{"compound": "Ni2LaSi2", "space_group": "I4/mmm", "method": "SCAN", "electronic DOS in a window of about ±0.2 eV centered on the Fermi energy [states/eV per atom]": 0.737}